Task: estimate the DFT-r2SCAN result for L10 PdZn in P4/mmm.
Answer: optical absorption per unit volume of a small spherical particle in water between 400 and 700 nm 28 μm²/μm³ and optical absorption per unit volume of a small spherical particle in water between 700 and 1350 nm 4.1 μm²/μm³

Q: What does DFT-r2SCAN give for YNiAl in P-62m?
A: The optical absorption per unit volume of a small spherical particle in water between 400 and 700 nm is 15 μm²/μm³ and the optical absorption per unit volume of a small spherical particle in water between 700 and 1350 nm is 7.0 μm²/μm³.

Q: What does DFT-r2SCAN give for NpPtPH in P3m1?
A: The optical absorption per unit volume of a small spherical particle in water between 400 and 700 nm is 13 μm²/μm³ and the optical absorption per unit volume of a small spherical particle in water between 700 and 1350 nm is 7.1 μm²/μm³.

Q: What does DFT-r2SCAN give for ScRhPdGa in I-4m2?
A: The optical absorption per unit volume of a small spherical particle in water between 400 and 700 nm is 17 μm²/μm³ and the optical absorption per unit volume of a small spherical particle in water between 700 and 1350 nm is 4.7 μm²/μm³.

Q: What does DFT-r2SCAN give for Ca2MgPt7P3 in I-4m2?
A: The optical absorption per unit volume of a small spherical particle in water between 400 and 700 nm is 18 μm²/μm³ and the optical absorption per unit volume of a small spherical particle in water between 700 and 1350 nm is 3.2 μm²/μm³.

Task: estimate the DFT-r2SCAN result for Ag9InAl2 in P4/mmm.
Answer: optical absorption per unit volume of a small spherical particle in water between 400 and 700 nm 22 μm²/μm³ and optical absorption per unit volume of a small spherical particle in water between 700 and 1350 nm 2.3 μm²/μm³

Q: What does DFT-r2SCAN give for LaRh2IrGa4 in R-3m?
A: The optical absorption per unit volume of a small spherical particle in water between 400 and 700 nm is 17 μm²/μm³ and the optical absorption per unit volume of a small spherical particle in water between 700 and 1350 nm is 6.6 μm²/μm³.

Q: What does DFT-r2SCAN give for Sc4SbN3 in P6_3/mmc?
A: The optical absorption per unit volume of a small spherical particle in water between 400 and 700 nm is 28 μm²/μm³ and the optical absorption per unit volume of a small spherical particle in water between 700 and 1350 nm is 6.7 μm²/μm³.

Q: What does DFT-r2SCAN give for ScMg3Ag2 in P6_3/mmc?
A: The optical absorption per unit volume of a small spherical particle in water between 400 and 700 nm is 19 μm²/μm³ and the optical absorption per unit volume of a small spherical particle in water between 700 and 1350 nm is 5.9 μm²/μm³.

Task: estimate the DFT-r2SCAN result for Mg4Ni3Rh in R-3m.
Answer: optical absorption per unit volume of a small spherical particle in water between 400 and 700 nm 25 μm²/μm³ and optical absorption per unit volume of a small spherical particle in water between 700 and 1350 nm 4.5 μm²/μm³

Q: What does DFT-r2SCAN give for Sc2Ru3Si in P6_3/mmc?
A: The optical absorption per unit volume of a small spherical particle in water between 400 and 700 nm is 12 μm²/μm³ and the optical absorption per unit volume of a small spherical particle in water between 700 and 1350 nm is 4.0 μm²/μm³.

Task: estimate the DFT-r2SCAN result for La2Ag4GaAl3 in P-4m2.
Answer: optical absorption per unit volume of a small spherical particle in water between 400 and 700 nm 26 μm²/μm³ and optical absorption per unit volume of a small spherical particle in water between 700 and 1350 nm 6.3 μm²/μm³

Task: estimate the DFT-r2SCAN result for LaSc2Ga4 in Immm.
Answer: optical absorption per unit volume of a small spherical particle in water between 400 and 700 nm 16 μm²/μm³ and optical absorption per unit volume of a small spherical particle in water between 700 and 1350 nm 5.6 μm²/μm³

Task: estimate the DFT-r2SCAN result for ZrNi4Al3 in R-3m.
Answer: optical absorption per unit volume of a small spherical particle in water between 400 and 700 nm 22 μm²/μm³ and optical absorption per unit volume of a small spherical particle in water between 700 and 1350 nm 6.3 μm²/μm³

Q: What does DFT-r2SCAN give for La2PdPt in P21/m?
A: The optical absorption per unit volume of a small spherical particle in water between 400 and 700 nm is 17 μm²/μm³ and the optical absorption per unit volume of a small spherical particle in water between 700 and 1350 nm is 8.7 μm²/μm³.

Q: What does r²SCAN+rVV10 give for AgGe4Te5 in I4/mmm?
A: The optical absorption per unit volume of a small spherical particle in water between 400 and 700 nm is 7.6 μm²/μm³ and the optical absorption per unit volume of a small spherical particle in water between 700 and 1350 nm is 1.7 μm²/μm³.